With DFT-r2SCAN, we obtain for La2Ag3AuSi4 in C222 a d_max from Au to its first coordination shell of 2.595 Å.
With DFT-r2SCAN, we obtain for intermetallic Au₃Cu₅ in Cmmm (under 3 GPa pressure) a d_max from Au to its first coordination shell of 2.788 Å and a (V − V0)/V0 of -1.778 %.
Calculations on AsAuO₂ in P2₁/m (ε_biax = -1.6% in the (001) plane) with DFT-PBEsol yield a d_max from Au to its first coordination shell of 2.067 Å and a (001) out-of-plane strain of 1.980 %.
Calculations on intermetallic PtAu₅ in Cmmm (ε_biax = -1.2% in the (100) plane) with DFT-r2SCAN yield a d_max from Au to its first coordination shell of 2.944 Å and a (100) out-of-plane strain of 1.842 %.